| Crystal | Case | Method | Remark | O IAO charge (ground state) [e] |
|---|---|---|---|---|
| Si(001)–Si4O5N2 interface | O atom (bonded to 2 Si at 1.61 to 1.68 Å with an angle of 119°; 3.2 Å from the defect's centre; 0.6 Å into the Si from the interface) at a Si dangling bond (backed by three Si, a model of the Pb1 centre) with P in place of the Si (charge 0; 0.9 Å into the Si from the interface) in a stack | HSE06 | one small model of the interface | -0.89 |